Simulation summary

Cu atom occupying an W site in amorphous W₆₄B₂₀N₁₆, mean over sites | RPBE on r²SCAN geometries (remark: not checked against measurements; a learned potential made the glass; only 2 sites gave a value; sites were chosen for an easy hop of the host's atom) | solute–vacancy binding energy for an adjacent W vacancy (positive = attraction) 0.17 eV | E_m into a neighbouring V_W 0.31 eV | relative activation energy for vacancy hopping vs W (barrier difference less binding) -0.53 eV
Au atom occupying an W site in amorphous WN, mean over sites | r2SCAN (remark: not checked against measurements; a learned potential made the glass; some hops differ from the host atom's; only 2 sites gave a value; sites were chosen for an easy hop of the host's atom) | solute–vacancy binding energy for an adjacent W vacancy (positive = attraction) -0.44 eV
Na atom occupying an W site in amorphous WN, mean over sites | PBEsol on r²SCAN geometries (remark: not checked against measurements; a learned potential made the glass; only 2 sites gave a value; sites were chosen for an easy hop of the host's atom) | solute–vacancy binding energy for an adjacent W vacancy (positive = attraction) -0.02 eV
Mo atom occupying an W site in amorphous WN, mean over sites | PBEsol on r²SCAN geometries (remark: not checked against measurements; a learned potential made the glass; sites were chosen for an easy hop of the host's atom) | solute–vacancy binding energy for an adjacent W vacancy (positive = attraction) -0.17 eV | E_m into a neighbouring V_W 1.08 eV | relative activation energy for vacancy hopping vs W (barrier difference less binding) 0.05 eV
Na atom occupying an W site in amorphous W₂N, mean over sites | RPBE on r²SCAN geometries (remark: not checked against measurements; a learned potential made the glass; only 1 site gave a value; sites were chosen for an easy hop of the host's atom) | solute–vacancy binding energy for an adjacent W vacancy (positive = attraction) 0.58 eV | E_m into a neighbouring V_W 0.19 eV | relative activation energy for vacancy hopping vs W (barrier difference less binding) -2.00 eV
Al on W's site in amorphous W4N, mean over sites | r2SCAN (remark: not checked against measurements; a learned potential made the glass; sites were chosen for an easy hop of the host's atom) | solute–vacancy binding energy for an adjacent W vacancy (positive = attraction) 0.20 eV | E_m into a neighbouring V_W 0.42 eV | relative activation energy for vacancy hopping vs W (barrier difference less binding) -0.64 eV
Ir atom occupying an W site in amorphous W₃₉Si₂₃N₃₈, mean over sites | r2SCAN (remark: not checked against measurements; a learned potential made the glass; sites were chosen for an easy hop of the host's atom) | solute–vacancy binding energy for an adjacent W vacancy (positive = attraction) -0.16 eV | E_m into a neighbouring V_W 1.47 eV | relative activation energy for vacancy hopping vs W (barrier difference less binding) 0.02 eV
Si atom occupying an W site in amorphous W₂C, mean over sites | RPBE on r²SCAN geometries (remark: not checked against measurements; a learned potential made the glass; only 2 sites gave a value; sites were chosen for an easy hop of the host's atom) | solute–vacancy binding energy for an adjacent W vacancy (positive = attraction) -0.77 eV | E_m into a neighbouring V_W 0.59 eV | relative activation energy for vacancy hopping vs W (barrier difference less binding) 0.70 eV